First-principles data

formula & system & method & remark & result \\
\hline
subsurface S interstitial at the Si-terminated TaSi$_{2}$(10$\bar{1}$2) surface & 1.0 sulfur atoms per nm², in the most stable of the sites lying up to 2.15 Å under the surface & RPBE on rescaled rev-vdW-DF2 geometries & the same calculation in rev-vdW-DF2 missed its lab check on pure metals; a host atom moved far off its site; metastable, as a structure with a displaced host atom lies over 1 eV lower & absorption energy (S taken from gaseous H2S minus H2, negative if exothermic) 3.74 eV; energy relative to S on the surface 5.44 eV \\
Al/Rh-terminated RhAl(110) with S in a subsurface interstitial position & areal sulfur concentration 1.3 nm⁻², lowest-energy configuration with the atom 2.15–4.3 Å below the surface & r²SCAN+rVV10 on rescaled rev-vdW-DF2 geometries & the same calculation in rev-vdW-DF2 missed its lab check on pure metals; metastable, as a structure with a displaced host atom lies lower & absorption energy (S taken from gaseous H2S minus H2, negative if exothermic) 5.24 eV; energy relative to S on the surface 6.80 eV \\
γ-TiAl(110), Al termination, with H in a subsurface interstitial site & indices of the four-atom cell, 1.5 H atoms/nm², most stable site 2.15 to 5 Å deep & rev-vdW-DF2 & this method missed its lab check on pure metals & absorption energy (H taken from gaseous ½ H2, negative if exothermic) -0.13 eV; energy relative to H on the surface 0.40 eV \\
TiN(100) with O in subsurface interstitial sites & areal oxygen concentration 1.4 nm⁻², lowest-energy configuration with the atom 2.15–4.3 Å below the surface & BEEF-vdW on rescaled rev-vdW-DF2 geometries & the same calculation in rev-vdW-DF2 missed its lab check on pure metals & absorption energy (O taken from gaseous H2O minus H2, negative if exothermic) 4.13 eV; energy relative to O on the surface 4.78 eV \\
subsurface B interstitial at the Si-terminated ZrSi$_{2}$(021) surface & axes c < a < b, 1.6×10¹⁴ B atoms/cm², most stable site 2.58–5.16 Å deep & r²SCAN+rVV10 on rescaled rev-vdW-DF2 geometries & the same calculation in rev-vdW-DF2 missed its lab check on pure metals; metastable, as a structure with a displaced host atom lies lower & absorption energy (B taken from gaseous BH3 minus 3/2 H2, negative if exothermic) 0.90 eV; energy relative to B on the surface 1.65 eV \\
B in a subsurface interstitial site below the N-terminated (10$\bar{1}$1) face of TaN in the ε phase & 1.2 boron atoms per nm², in the most stable of the sites lying up to 2.15 Å under the surface & rev-vdW-DF2 & this method missed its lab check on pure metals; metastable, as a structure with a displaced host atom lies over 1 eV lower & absorption energy (B taken from gaseous BH3 minus 3/2 H2, negative if exothermic) 1.35 eV; energy relative to B on the surface 1.86 eV \\
subsurface N interstitial at the Al-terminated NiAl(100) surface & 1.5 nitrogen atoms per nm², in the most stable of the sites lying up to 2.15 Å under the surface & rev-vdW-DF2 & this method missed its lab check on pure metals; the clean slab may be magnetic & absorption energy (N taken from gaseous NH3 minus 3/2 H2, negative if exothermic) 1.38 eV \\